First-principles data

amorphous SiO2 with 4.1 OH per nm², band of the antisymmetric C-H stretch of CH3 bonded to Si (6 modes per cell) at the reacting site after the step O-H* + SiMe3Cl → O-SiMe3* + HCl, 1.5 nm² cell by DFT (PBEsol) (remark: not checked against measurements; one small patch, and a learned potential made the glass; the product may have lower forms; rough, from few k-points) → per-cell infrared absorption intensity summed over x and y in the surface plane 17 km/mol
amorphous form of InGaZnO4, O atom (bonded to 1 In and 2 Ga; 3.68 Å from the defect) at interstitial H (charge +1; as a hydroxyl; nearest metals Ga at 2.6 Å, In at 2.6 Å, Zn at 2.6 Å, Zn at 2.9 Å and Ga at 3.2 Å) by r2SCAN meta-GGA (remark: not checked against measurements; a learned potential made the glass; includes a lasting rearrangement of the glass; without the cell's charged background, about 0.2 eV higher per unit of positive charge; with the core hole its sign may differ) → initial-state chemical shift of the O 1s binding energy from its mean in the defect-free film -0.29 eV, initial-state contribution to the O 1s binding energy shift, referenced to the same atom with no defect present -0.18 eV